{"compound": "Mg₃ZrIr₄", "space_group": "P4/mmm", "method": "SevenNet-0 (machine-learned potential)", "elastic constant C44 [GPa]": 53.68, "Poisson's ratio (Hill average)": 0.383, "longitudinal speed of sound in a polycrystal [km/s]": 3.967, "transverse speed of sound in a polycrystal [km/s]": 1.727, "elastic Debye temperature [K]": 229.7}